First-principles data

Task: estimate the PBE result for the BaAl$_4$(100) surface (space group I4/mmm, #139) (film thickness 4.5 Å).
Answer: electron work function 3.43 eV

Task: estimate the LDA result for the ε-AuSn$_2$(100) surface (film thickness 10.4 Å).
Answer: electron work function 4.40 eV

Task: estimate the r²SCAN result for the (010) surface of orthorhombic PtSi (space group Pnma) (7.2 Å film).
Answer: electron work function 4.93 eV
Experiment gives PtSi (Pnma) a work function of 4.97 eV.

Q: What does LDA give for the (100) surface of AuGa (space group Pnma) (12.4 Å film)?
A: The electron work function is 4.73 eV.

Task: estimate the PBE+D3(BJ) result for a freestanding sheet of MoReS$_4$ (space group Cm, #8) (1L).
Answer: electron work function 4.48 eV

Q: What does WC give for the (001) surface of rock-salt ScN (space group Fm-3m) (9.0 Å film)?
A: The electron work function is 3.52 eV.

Q: What does PBE give for the ordered PtGe$_{0.5}$Si$_{0.5}$(010) surface (space group P2$_1$/m, #11) (film thickness 3.7 Å)?
A: The electron work function is 4.84 eV.

Task: estimate the revPBE result for the ordered TaAs$_{1.5}$P$_{0.5}$(010) surface (space group Cm, #8) (film thickness 8.3 Å).
Answer: electron work function 4.46 eV

Q: What does PBE give for the rhodium monoboride(10-10) surface (space group P6$_3$/mmc, #194) (film thickness 11.6 Å)?
A: The electron work function is 4.40 eV.

Task: estimate the PBE+D4 result for the LaCu$_2$(11-20) surface (space group P6/mmm, #191) (film thickness 4.3 Å).
Answer: electron work function 3.57 eV

Q: What does r²SCAN give for the ordered PdGe$_{0.5}$Si$_{0.5}$(010) surface (space group Pmc2$_1$, #26) (film thickness 18.8 Å)?
A: The electron work function is 4.32 eV.

Task: estimate the PBE result for a (110) film of Fe3Al (about 8 Å thick, with Li for the outermost Fe).
Answer: electron work function 3.42 eV